DFT results

- ordered Ca₀.₅Sr₀.₅F₂ in R3̄m, No. 166, (112̄0) slab, 4.0 Å film: PET-OMAD-S (machine-learned potential) surface energy 0.5 J/m2
- Zr2N in P42/mnm, (001) surface, 8.2 Å film: PET-MAD-S 1.6 (machine-learned potential) surface energy 2.4 J/m2
- NiAg intermetallic in Pm3̄m, No. 221, (110) slab, 12.7 Å film: PBEsol surface energy 1.5 J/m2
- MgSnO2 in P21/m, (010) surface, 5.3 Å film: r2SCAN (remark: doubtful: it includes the strain energy of another functional's geometry) surface energy 1.0 J/m2
- Ti2W3 in C2/m, (100) surface, 19.3 Å film: rev-vdW-DF2 (remark: doubtful: it includes the strain energy of another functional's geometry) surface energy 3.5 J/m2
- rocksalt hafnium(IV) carbide, (001) slab, 7.0 Å film: rVV10 (remark: doubtful: it includes the strain energy of another functional's geometry) surface energy 2.0 J/m2; vs measured: HfC (phase not stated): mean surface energy = 2.13 J/m² (1723 K, multiphase equilibrium)
- magnesium metastannate in C2/m, No. 12, (001) slab, 18.1 Å film: SevenNet-0 (machine-learned potential) surface energy 0.8 J/m2
- SnSi₂CGe₂ in I4̄m2, No. 119, (100) slab, 3.7 Å film: WC (remark: doubtful: it includes the strain energy of another functional's geometry) surface energy 0.7 J/m2
- SnSiO4 in P-421m, (100) surface, 8.9 Å film: PBE (remark: doubtful: it includes the strain energy of another functional's geometry) surface energy 0.9 J/m2
- ZnO in F-43m, (110) surface, 9.8 Å film: PBE+D3(BJ)+U (remark: doubtful: it includes the strain energy of another functional's geometry) surface energy 1.2 J/m2
- Pt2SiGe in Pmc21, (010) surface, 6.1 Å film: PET-OMAD-S (machine-learned potential) surface energy 1.8 J/m2
- tetragonal tungsten silicide, (001) slab, 7.9 Å film: PBE surface energy 2.4 J/m2
- In₃As₂Sb in I4̄m2, No. 119, (100) slab, 8.9 Å film: PBE (remark: doubtful: it includes the strain energy of another functional's geometry) surface energy 0.4 J/m2
- HfVN₂ (hafnium vanadium nitride) in Pmmn, No. 59, (001) slab, 5.1 Å film: PET-OMat-S (machine-learned potential) surface energy 1.7 J/m2
- ordered Mg₀.₈Zn₀.₂O in C2/m, No. 12, (110) slab, 11.3 Å film: PBEsol surface energy 2.4 J/m2
- Al5GaSb6 in Cm, (010) surface, 13.2 Å film: PBE surface energy 0.6 J/m2
- orthorhombic lanthanum orthotantalate, (010) slab, 7.5 Å film: PET-OMAD-S (machine-learned potential) surface energy 0.5 J/m2
- VMoGe₄ (vanadium molybdenum germanide) in P2₁/m, No. 11, (010) slab, 6.9 Å film: PW91 (remark: doubtful: it includes the strain energy of another functional's geometry) surface energy 1.6 J/m2
- L11 PtAg in R3̄m, No. 166, (112̄0) slab, 8.3 Å film: SevenNet-0 (machine-learned potential) surface energy 1.4 J/m2
- IrNiCuAl3 in P4mm, (110) surface, 8.4 Å film: SevenNet-0 (machine-learned potential) surface energy 1.2 J/m2
- CuPt-ordered In₀.₅Ga₀.₅As in R3m, No. 160, (112̄0) slab, 4.2 Å film: PET-OMAD-S (machine-learned potential) surface energy 0.5 J/m2
- rocksalt titanium(IV) carbide, (001) slab, 8.7 Å film: MEAM (force field) surface energy 3.0 J/m2; vs measured: TiC (Fm-3m): mean surface energy = 1.19 J/m² (polycrystal)
- CaCN2 in R-3m, (11-20) surface, 7.4 Å film: PBE surface energy 0.6 J/m2
- Nb₂CN in Imm2, No. 44, (100) slab, 6.0 Å film: PET-OMAD-S (machine-learned potential) surface energy 3.1 J/m2